Relaxed structures from a DFT study of these cases:
- bulk wurtzite AlN; stress-free
- bulk tetragonal WSi2; stress-free
- a shorted capacitor of wurtzite AlN (0001) between WSi2(110) electrodes; 8 cation planes thick, tetragonal WSi2 strained to fit the film, abrupt single-domain model

They can include metastable forms, forms that only their symmetry keeps from distorting, and reference structures, such as a clean host or a free molecule. Many lattices were held, and may come from another functional. Learned potentials proposed many of the starting structures, and made any amorphous part.

A periodic stack of film and electrode (72 Al, 72 N, 40 Si and 20 W atoms), relaxed in r2SCAN+rVV10 with its third lattice vector free:
204
Lattice="9.302 0 0 -4.651 8.0558 0 -0.4318 0.5557 31.8537" pbc="T T T"
Al -0.038 5.359 0.042
Al -1.555 8.029 0.026
Al 6.177 0.005 0.074
Al 1.599 2.683 0.143
Al 4.636 8.042 0.066
Al 7.652 2.688 0.165
N 4.614 2.661 1.826
N 3.054 5.375 1.836
N -0.043 5.37 1.929
N 6.157 5.36 1.862
N -1.583 8.033 1.912
N 1.518 8.053 1.946
N 1.535 2.671 2.002
N 7.698 2.678 2.019
N 4.621 8.062 1.954
Al 1.522 0.879 2.543
Al 4.614 0.898 2.501
Al -0.032 3.572 2.533
Al 3.093 3.59 2.48
Al 6.132 3.571 2.502
Al -1.6 6.247 2.502
Al 1.523 6.254 2.501
Al 4.599 6.258 2.475
Al 7.719 0.882 2.554
N 1.518 0.881 4.424
N 4.609 0.893 4.396
N 7.713 0.882 4.433
N -0.037 3.577 4.419
N 3.077 3.582 4.386
N 6.146 3.578 4.397
N -1.596 6.254 4.395
N 1.514 6.254 4.397
N 4.609 6.254 4.381
Al 1.523 2.683 4.986
Al 4.608 2.68 5.002
Al 7.706 2.684 4.991
Al -0.04 5.365 4.996
Al 3.066 5.364 4.994
Al 6.154 5.364 4.994
Al -1.584 8.043 5.001
Al 1.507 8.045 4.997
Al 4.615 8.04 5.001
N 1.517 2.681 6.885
N 4.612 2.678 6.892
N 7.71 2.683 6.886
N -0.04 5.368 6.889
N 3.063 5.365 6.888
N 6.16 5.366 6.887
N -1.585 8.047 6.891
N 1.508 8.048 6.889
N 4.614 8.046 6.894
Al 1.514 0.89 7.479
Al 4.613 0.888 7.488
Al 7.711 0.89 7.476
Al -0.037 3.574 7.476
Al 3.063 3.575 7.487
Al 6.162 3.576 7.484
Al -1.591 6.258 7.485
Al 1.511 6.26 7.484
Al 4.612 6.258 7.489
N 1.515 0.889 9.375
N 4.614 0.889 9.379
N 7.713 0.89 9.373
N -0.037 3.573 9.372
N 3.065 3.574 9.38
N 6.164 3.575 9.375
N -1.589 6.258 9.377
N 1.514 6.26 9.378
N 4.615 6.257 9.382
Al 1.513 2.679 9.969
Al 4.618 2.679 9.973
Al 7.713 2.681 9.971
Al -0.038 5.364 9.968
Al 3.063 5.365 9.974
Al 6.166 5.362 9.977
Al -1.586 8.048 9.973
Al 1.513 8.051 9.973
Al 4.613 8.052 9.965
N -1.589 2.684 11.866
N 1.513 2.681 11.863
N 4.622 2.681 11.864
N -3.133 5.362 11.869
N -0.038 5.366 11.859
N 3.063 5.367 11.866
N -1.582 8.05 11.866
N -4.69 8.053 11.859
N 1.514 8.053 11.868
Al 1.515 0.887 12.446
Al 4.619 6.261 12.449
Al 4.616 0.895 12.468
Al 7.715 0.895 12.458
Al -0.039 3.579 12.456
Al 3.072 3.572 12.451
Al 6.166 3.574 12.48
Al -1.584 6.259 12.464
Al 1.509 6.262 12.457
N 1.517 0.882 14.337
N -0.038 3.583 14.348
N 3.076 3.569 14.335
N 1.507 6.262 14.348
N 4.624 6.261 14.337
N 4.617 0.899 14.364
N 7.719 0.896 14.352
N 6.168 3.575 14.384
N -1.581 6.26 14.358
Al 1.519 2.68 14.902
Al 3.069 5.362 14.903
Al -4.687 8.048 14.915
Al -1.581 8.05 14.946
Al 1.517 8.054 14.946
Al -1.575 2.683 14.973
Al 4.612 2.684 14.995
Al -3.131 5.374 14.967
Al -0.038 5.365 14.959
N 1.519 2.659 16.772
N 3.073 5.366 16.769
N -4.682 8.042 16.829
N 1.527 8.047 16.83
N -1.594 8.053 16.843
N -1.549 2.678 16.875
N 4.603 2.69 16.909
N -3.132 5.4 16.866
N -0.033 5.364 16.875
Al 1.504 0.898 17.382
Al 1.547 6.241 17.426
Al 4.582 6.256 17.418
Al 4.63 0.868 17.51
Al 7.724 0.876 17.46
Al 0.033 3.569 17.478
Al 3.005 3.609 17.477
Al 6.19 3.589 17.531
Al -1.567 6.278 17.516
Si 6.481 1.331 19.87
Si 4.24 5.267 19.884
Si 1.901 6.651 19.894
Si 1.919 1.303 19.951
Si -0.424 2.61 19.97
Si 4.233 2.607 19.953
W 1.895 3.95 20.033
Si -0.484 5.318 20.006
Si -2.705 6.586 20.021
W 4.249 8 19.957
W -0.451 7.973 20.1
W 6.556 3.95 20.164
Si 7.729 0.594 22.135
Si 3.061 0.599 22.204
W 0.74 1.936 22.221
W 5.388 1.921 22.234
Si -1.573 3.272 22.231
Si 3.059 3.288 22.166
Si 0.73 4.628 22.183
Si 5.375 4.627 22.211
W 3.063 5.982 22.171
Si -3.93 7.328 22.18
Si 0.732 7.319 22.184
W -1.59 5.977 22.282
Si 6.568 1.291 24.436
Si 4.229 2.603 24.439
W 1.899 3.96 24.408
Si 4.213 5.316 24.435
Si 1.906 6.636 24.408
W 4.208 7.98 24.43
Si 1.885 1.293 24.464
Si -0.417 2.589 24.488
W 6.56 3.968 24.463
Si -0.43 5.288 24.465
Si -2.766 6.655 24.452
W -0.441 7.983 24.471
W 0.76 1.919 26.639
W 5.381 1.967 26.577
W 3.019 5.953 26.604
Si 0.821 7.309 26.606
Si 3.015 3.313 26.655
Si 0.737 4.547 26.679
Si 5.406 4.634 26.666
W -1.588 5.981 26.669
Si -3.909 7.335 26.734
Si 3.016 0.605 26.778
Si 7.701 0.616 26.814
Si -1.602 3.198 26.819
N 4.119 1.05 28.213
Si -0.317 5.464 28.71
Si 4.19 2.741 28.807
Si 4.202 5.271 28.771
W 6.429 3.939 28.89
W 1.987 4.019 28.872
W 4.195 7.734 28.864
Si -2.7 6.584 28.974
Si 1.918 6.606 28.979
Si 7.445 1.648 29.617
Si 0.894 1.693 29.562
W -0.418 7.703 29.57
Si -0.478 3.601 29.854
N 4.202 1.324 31.183
N 0.999 6.879 31.239
N 2.594 4.121 31.25
N 5.789 4.109 31.251
N 4.201 6.89 31.254
N 1.126 1.456 31.379
N 7.288 1.47 31.424
N -0.463 4.071 31.556
Al 4.178 3.205 31.701
Al 2.623 5.934 31.715
Al 5.652 5.87 31.797
